1. Mo2CoB2 (Immm), (112) surface: DFT (r2SCAN) H<sub>2</sub>O adsorption energy (r2SCAN) -0.83 eV, NH<sub>3</sub> adsorption energy (r2SCAN) -1.20 eV, r2SCAN adsorption energy difference (H<sub>2</sub>O minus NH<sub>3</sub>) 0.371 eV
2. Y<sub>3</sub>Ru (No. 62), (010) facet, slab: large: DFT (r2SCAN) H<sub>2</sub>O adsorption energy (r2SCAN) -0.95 eV, NH<sub>3</sub> adsorption energy (r2SCAN) -0.92 eV, r2SCAN adsorption energy difference (H<sub>2</sub>O minus NH<sub>3</sub>) -0.025 eV
3. CeCuSi<sub>2</sub> (No. 63), (131) facet: DFT (r2SCAN) H<sub>2</sub>O adsorption energy (r2SCAN) -0.70 eV, NH<sub>3</sub> adsorption energy (r2SCAN) -0.87 eV, r2SCAN adsorption energy difference (H<sub>2</sub>O minus NH<sub>3</sub>) 0.173 eV
4. LaIr2 (Fd-3m), (111) surface: DFT (r2SCAN) H<sub>2</sub>O adsorption energy (r2SCAN) -0.89 eV, NH<sub>3</sub> adsorption energy (r2SCAN) -0.81 eV, r2SCAN adsorption energy difference (H<sub>2</sub>O minus NH<sub>3</sub>) -0.085 eV
5. Cu<sub>3</sub>In (No. 194), (10-10) facet: DFT (r2SCAN) H<sub>2</sub>O adsorption energy (r2SCAN) -0.32 eV, NH<sub>3</sub> adsorption energy (r2SCAN) -0.52 eV, r2SCAN adsorption energy difference (H<sub>2</sub>O minus NH<sub>3</sub>) 0.197 eV
6. MgAg3Sn (Cmcm), (151) surface: DFT (r2SCAN) H<sub>2</sub>O adsorption energy (r2SCAN) -0.71 eV, NH<sub>3</sub> adsorption energy (r2SCAN) -0.88 eV, r2SCAN adsorption energy difference (H<sub>2</sub>O minus NH<sub>3</sub>) 0.173 eV
7. FeCo4Ni4 (I4/mmm), (301) surface, slab: large: DFT (r2SCAN) H<sub>2</sub>O adsorption energy (r2SCAN) -0.54 eV, NH<sub>3</sub> adsorption energy (r2SCAN) -0.87 eV, r2SCAN adsorption energy difference (H<sub>2</sub>O minus NH<sub>3</sub>) 0.33 eV
8. Ag<sub>5</sub>Ga<sub>2</sub> (No. 15), (010) facet: DFT (r2SCAN) H<sub>2</sub>O adsorption energy (r2SCAN) -0.32 eV, NH<sub>3</sub> adsorption energy (r2SCAN) -0.51 eV, r2SCAN adsorption energy difference (H<sub>2</sub>O minus NH<sub>3</sub>) 0.192 eV